First-principles data

Experiment gives unstrained FeCo2Ge (Heusler, Fm-3m) a saturation moment per atom of 1.48 μB. At the LAK level, Heusler FeCo₂Ge (Fm-3m) (+2.4% uniaxial strain along [110], other dimensions held) shows a magnetic moment of 1.50 μ_B/atom.
As measured, CdSe (wurtzite, P63mc) at ambient pressure has a density of 5.6738 g/cm³ (298 K, X-ray density). At the r2SCAN level, NaCl-type CdSe (at 1 GPa) shows an a-axis lattice constant of 5.665 Å, a D_calc of 6.991 g/cm3, a ⟨dNN⟩ of 2.833 Å, a d_min(Se–first shell) of 2.833 Å, a maximum distance from Se to its first-shell neighbors of 2.833 Å and a volumetric change of -1.356 %.